Calculated properties

r2SCAN gives a Cu dopant on a Mg site (Cu_{Mg}) (site 2 of 3) in ZnMg2O3 (P-6m2, no. 187) (Cu doping level: 25%) a lattice constant a of 3.496 angstrom, a unit-cell edge length c of 12.56 angstrom, a mean distance between the dopant and its 5 nearest neighbours of 2.035 angstrom and a relative change in volume per atom of -0.038 %.
PBE predicts that Ge2SiN4 (P21/m) has a lattice constant a of 7.944 angstrom, a cell length b of 3.047 angstrom, a unit-cell edge length c of 7.975 angstrom, a mass density of 4.537 g/cm^3, an average nearest-neighbor distance of 1.789 angstrom and a lattice parameter β (conventional cell) of 119.6 degrees.